Computed values

WPt$_4$Ni$_3$ [I4/mmm] was studied in PBEsol (remark: doubtful: the average over energy may be far from the value at the Fermi level itself, and can even change the other way), where its DOS within ~0.2 eV of E$_F$ equals 1.129 states/eV per atom.